Simulation summary

| Formula | Space group | System | Theory | Remark | Isotropic ¹³C hyperfine coupling a [MHz] | Axial ¹³C hyperfine coupling b (A∥ = a + 2b) [MHz] |
|---|---|---|---|---|---|---|
| 4H-SiC | P63mc | F on C's site next to Ge on Si's site, 4H polytype, charge 0, spin 1/2, on the hexagonal site of Si and the quasi-cubic site of C, about C1 symmetry, nucleus: C with 4 Si at 1.83 to 1.88 Å, 1.83 Å from the atom with the most spin | r2SCAN on HSE06 geometries | in a test radical the isotropic part was over 25% off the all-electron value | 29.9 | 2.57 |